With DLPNO-CCSD(T)/CBS//B3LYP-D4 plus ωB97M-V/SMD solvation with no outer waters and a literature proton hydration energy, we obtain for the conversion of aqueous [Zn(NH₃)₃(H₂O)₃]²⁺ to [Zn(NH₃)₃(OH)]⁺ and H⁺ accompanied by loss of 2 H₂O molecules (remark: the same calculation in ωB97M-V/SMD missed its lab check; the method's mean absolute error on like measurements is 4.4 log units) an acid ionization constant (pK_a) at 25 °C of 2.7.